Simulation summary

crystal, symmetry, system, functional, remark, result
NdOCl, P4/nmm, -, "a photodiode's simulation (drift-diffusion, with HSE06's gap and AMSET on r²SCAN's bands)", -, photodiode 3 dB bandwidth 0.25 GHz; bandwidth × quantum efficiency 0.00 GHz; saturation photocurrent density 88.8 A/cm²; quantum efficiency under 193 nm illumination 2 %
trigonal BaGeTeO6, #149, "wavelength: 355, thickness: 2000, diameter: 50, bias: 3, gap: HSE06, bands: semilocal", "a photodiode's simulation (drift-diffusion, with HSE06's gap and AMSET on r²SCAN's bands)", "for evenly absorbed light, since the calculation absorbs none", photodiode 3 dB bandwidth 0.19 GHz; saturation photocurrent density 41.8 A/cm²
monoclinic Ag2InGaTe2Se2, #5, -, "a photodiode's simulation (drift-diffusion, with HSE06's gap and AMSET on r²SCAN's bands)", -, photodiode 3 dB bandwidth 21.14 GHz; bandwidth × quantum efficiency 21.13 GHz; saturation photocurrent density 1660.5 A/cm²; quantum efficiency under 780 nm illumination 100 %
orthorhombic Ba5Sb4, #64, -, "a photodiode's simulation (drift-diffusion, with HSE06's gap and carriers and r²SCAN+rVV10's spectrum)", -, photodiode 3 dB bandwidth 1.29 GHz; bandwidth × quantum efficiency 1.29 GHz; quantum efficiency under 850 nm illumination 100 %
monoclinic AgPtO2, #10, -, "a photodiode's simulation (drift-diffusion, with HSE06's gap and AMSET on r²SCAN's bands)", -, photodiode 3 dB bandwidth 1.26 GHz; bandwidth × quantum efficiency 1.26 GHz; saturation photocurrent density 73.8 A/cm²; quantum efficiency under 193 nm illumination 100 %
monoclinic GeSiSe3, #12, "wavelength: 940, thickness: 600, diameter: 5, bias: 1.2, gap: HSE06, bands: hse06, shift: -0.94", "a photodiode's simulation (drift-diffusion from r²SCAN+rVV10 and HSE06, with an input set by hand)", with an input set by hand, photodiode 3 dB bandwidth 5.79 GHz; quantum efficiency under 940 nm illumination 28 %; bandwidth × quantum efficiency 1.63 GHz; saturation photocurrent density 1120.0 A/cm²
orthorhombic Ba5NbN5, #57, -, "a photodiode's simulation (drift-diffusion, with HSE06's gap and AMSET on r²SCAN's bands)", -, photodiode 3 dB bandwidth 1.47 GHz; bandwidth × quantum efficiency 1.47 GHz; saturation photocurrent density 152.2 A/cm²; quantum efficiency under 355 nm illumination 100 %
brownmillerite-type Ca2Al2O5, -, -, "a photodiode's simulation (drift-diffusion, with HSE06's gap and AMSET on r²SCAN's bands)", -, photodiode 3 dB bandwidth 5.53 GHz; bandwidth × quantum efficiency 5.53 GHz; saturation photocurrent density 602.8 A/cm²; quantum efficiency under 193 nm illumination 100 %
trigonal BaSr2O3, #164, "wavelength: 248, thickness: 2000, diameter: 80, bias: 5, gap: G0W0, bands: semilocal", "a photodiode's simulation (drift-diffusion, with G0W0's gap and AMSET on r²SCAN's bands)", -, photodiode 3 dB bandwidth 2.53 GHz; quantum efficiency under 248 nm illumination 100 %; bandwidth × quantum efficiency 2.53 GHz; saturation photocurrent density 491.0 A/cm²
InAsSe, Pnma, -, "a photodiode's simulation (drift-diffusion, with HSE06's gap and AMSET on r²SCAN's bands)", -, photodiode 3 dB bandwidth 8.69 GHz; bandwidth × quantum efficiency 8.69 GHz; saturation photocurrent density 574.5 A/cm²; quantum efficiency under 670 nm illumination 100 %
rhombohedral MgHfO3, #148, "wavelength: 213, thickness: 1200, diameter: 40, bias: 3, gap: HSE06, bands: semilocal", "a photodiode's simulation (drift-diffusion, with HSE06's gap and AMSET on r²SCAN's bands)", "for evenly absorbed light, since the calculation absorbs none", photodiode 3 dB bandwidth 2.21 GHz; saturation photocurrent density 1283.1 A/cm²
Ba6BiP3, Pmn21, "wavelength: 355, thickness: 2000, diameter: 50, bias: 3, gap: HSE06, bands: semilocal", "a photodiode's simulation (drift-diffusion, with HSE06's gap and AMSET on r²SCAN's bands)", -, photodiode 3 dB bandwidth 1.75 GHz; quantum efficiency under 355 nm illumination 100 %; bandwidth × quantum efficiency 1.75 GHz; saturation photocurrent density 123.3 A/cm²
tetragonal AgCuCdSiS4, #82, -, "a photodiode's simulation (drift-diffusion, with HSE06's gap and carriers and r²SCAN's spectrum)", "for evenly absorbed light, since the calculation absorbs none", photodiode 3 dB bandwidth 6.63 GHz; saturation photocurrent density 2232.4 A/cm²
tetragonal ZnIn2Te4, #82, -, "a photodiode's simulation (drift-diffusion, with HSE06's gap and AMSET on r²SCAN's bands)", -, photodiode 3 dB bandwidth 10.98 GHz; bandwidth × quantum efficiency 10.97 GHz; saturation photocurrent density 1054.5 A/cm²; quantum efficiency under 670 nm illumination 100 %
monoclinic Hg3ZrSe2Cl6, #14, -, "a photodiode's simulation (drift-diffusion, with HSE06's gap and AMSET on r²SCAN's bands)", -, photodiode 3 dB bandwidth 0.82 GHz; bandwidth × quantum efficiency 0.82 GHz; saturation photocurrent density 109.9 A/cm²; quantum efficiency under 266 nm illumination 100 %
tetragonal BaZrN2, #129, -, "a photodiode's simulation (drift-diffusion, with HSE06's gap and AMSET on r²SCAN's bands)", -, photodiode 3 dB bandwidth 14.72 GHz; bandwidth × quantum efficiency 14.57 GHz; saturation photocurrent density 6007.3 A/cm²; quantum efficiency under 430 nm illumination 99 %